First-principles data

formula & symmetry & system & method & remark & result \\
\hline
sapphire (aluminum oxide) & - & lithium in an interstitial position, q = +1, w/o free-carrier scattering, directional avg. & HSE06 (partly with r2SCAN force constants) + T-matrix and Boltzmann transport & the same calculation in r2SCAN missed its lab check on dopants that give free carriers; the defect's scattering is probably a little low & defect density required to reduce the lattice thermal conductivity by 10% at 300 K 1.4e+20 per cm³ \\
monoclinic ZrO2 & P21/c & C on Zr's site, neutral, C relaxed off the site, like an interstitial beside a vacancy, averaged over directions & HSE06 (partly with r2SCAN force constants) + T-matrix and Boltzmann transport & the same calculation in r2SCAN missed its lab check; the host's anharmonic force constants fit less well than usual & defect density required to reduce the lattice thermal conductivity by 10% at 300 K 3e+19 per cm³; defect density required to reduce the lattice thermal conductivity by 50% at 300 K 4.6e+20 per cm³ \\
indium arsenide (InAs) & - & tin on the indium site, charge state +1, free-carrier scattering neglected & HSE06 (partly with r2SCAN force constants) + T-matrix and Boltzmann transport & the same calculation in r2SCAN missed its lab check on dopants that give free carriers; the defect's scattering is probably a little low & defect density required to reduce the lattice thermal conductivity by 10% at 300 K 1.5e+20 per cm³ \\
4H-silicon carbide & - & tin on the carbon site, 4H phase, defect on the C h site, charge state +2, without free-carrier scattering, orientationally averaged & r2SCAN + T-matrix and Boltzmann transport & this method missed its lab check on dopants that give free carriers; the defect's scattering is probably a little low; rough, as its electronic state depends on the k-points & defect density required to reduce the lattice thermal conductivity by 10% at 300 K 9.7e+17 per cm³; defect density required to reduce the lattice thermal conductivity by 50% at 300 K 1.8e+19 per cm³ \\